Simulation summary

MgZn4Te5 (P3m1); r2SCAN+SOC; undoped conductivity over relaxation time (a, 900 K) 0.00020 ×10¹⁸ per Ω m s